DFT results

Task: estimate the hybrid DFT (HSE06) result for an N vacancy near the interface, SiO2 on Si3N4 (d = 3.6 Å from interface 2 into a-Si3N4, local coordination 3 × Si) (remark: one site in one model; this method missed its lab check).
Answer: thermodynamic charge-state transition energy (0/-1) measured from the valence band top of amorphous Si3N4 2.92 eV, E_C − E_t (0/-1, a-Si3N4) 1.53 eV, thermodynamic charge-state transition energy (0/-1) measured from the valence band top of amorphous SiO2 5.25 eV and E_C − E_t (0/-1, a-SiO2) 2.22 eV